LDA gives trigonal yttrium oxide sulfide (remark: doubtful: it includes the strain energy of another functional's geometry) a formation enthalpy of -3.5 eV/atom.

r2SCAN predicts that Rb2Li2SnO4 (space group C2/m, #12) has a conduction-band effective mass of 0.41 mₑ.

PET-OMat-S (machine-learned potential) predicts that CuSc4AlTe8 (space group P-42m) has a lowest optical-branch frequency at the BZ center (negative for an imaginary mode) of 12.08 cm-1.

HSE06 predicts that Zr2CO (space group P4mm, #99) (lattice fixed to that of Zr2CN) has a calculated E_gap of 0.0 eV.

PET-OMat-S+D3(BJ) (machine-learned potential) gives In7NP3As3 (space group R3m) a formation enthalpy of -0.1 eV/atom.

PBEsol gives Mg2Sc6N (space group Fm-3m) (remark: doubtful) a λep of 0.150 and a mean free path of electrons at 300 K of 6.752 nm.

PBEsol gives rubidium tellurate (space group I-42m, #121) a formation enthalpy of -1.4 eV/atom.

HSE06 predicts that BaSrCu2As2 (space group P-3m1, #164) has a C44 of 36.30 GPa, a Poisson's ratio (Hill) of 0.207, an isotropic aggregate VP of 4.392 km s⁻¹, a polycrystalline shear wave velocity of 2.669 km s⁻¹ and a ΘD (elastic) of 304.7 K.